First-principles data

Calculations on electrons in LaZn2PN4 (I-42m) with HSE06 with spin–orbit coupling yield a highest power factor over relaxation time (300 K) of 2.5 ×10¹⁰ W/(m K² s), a highest power factor over relaxation time (600 K) of 9.6 ×10¹⁰ W/(m K² s) and a highest power factor over relaxation time (900 K) of 22 ×10¹⁰ W/(m K² s). Calculations on holes in rhombohedral ordered Hg0.5Cd0.5O (#166) with r2SCAN with spin–orbit coupling (remark: The undoped crystal's own electrons and holes change the coefficient by 10 μV/K or more up to 10¹⁹ per cm³ at 900 K, and the second set's often at heavier doping and lower temperature too. Those values hang on the gap, and on giving electrons and holes the same relaxation time. r2SCAN usually makes a gap too narrow. HSE06 gives these bands a gap of 1.96 eV) yield a Seebeck coefficient at 300 K (doping 1e+18 per cm³) of 732 μV/K, a Seebeck coefficient at 300 K (doping 1e+19 per cm³) of 534 μV/K, a Seebeck coefficient at 300 K (doping 1e+20 per cm³) of 338 μV/K and a Seebeck coefficient at 300 K (doping 1e+21 per cm³) of 153 μV/K. Calculations on tetragonal Zr9S2 (#141) with DFT (r2SCAN) yield a vibrational free energy (50 K) of 31 meV/atom, a vibrational free energy (100 K) of 28 meV/atom, a vibrational free energy (200 K) of 10 meV/atom, a vibrational free energy (298 K) of -20 meV/atom, a vibrational free energy (600 K) of -152 meV/atom and a vibrational free energy (1000 K) of -386 meV/atom. Calculations on electrons in monoclinic V3GaO9 (#15) with HSE06 with spin–orbit coupling yield a Seebeck coefficient at 600 K (doping 1e+18 per cm³) of -739 μV/K, a Seebeck coefficient at 600 K (doping 1e+19 per cm³) of -540 μV/K, a Seebeck coefficient at 600 K (doping 1e+20 per cm³) of -342 μV/K and a Seebeck coefficient at 600 K (doping 1e+21 per cm³) of -146 μV/K. Calculations on LaCo3O6 (C2/m) with r2SCAN+U yield a mean longitudinal polar phonon of 46 meV. Calculations on trigonal Ir2Ba5O9 (#150) with DFT (r2SCAN) yield a rms displacement along one axis at 0 K (Ba) of 0.038 Å, a rms displacement along one axis at 0 K (Ir) of 0.027 Å and a rms displacement along one axis at 0 K (O) of 0.059 Å. With HSE06 with spin–orbit coupling, we obtain for holes in orthorhombic PbO (#62) a highest power factor over relaxation time (with a coefficient of at least 100 microvolt per K, 300 K) of 6.3 ×10¹⁰ W/(m K² s). With r2SCAN with spin–orbit coupling, we obtain for electrons in orthorhombic ZrSrO3 (#74) a Seebeck coefficient at 600 K (doping 1e+18 per cm³) of -578 μV/K, a Seebeck coefficient at 600 K (doping 1e+19 per cm³) of -381 μV/K, a Seebeck coefficient at 600 K (doping 1e+20 per cm³) of -199 μV/K and a Seebeck coefficient at 600 K (doping 1e+21 per cm³) of -99 μV/K.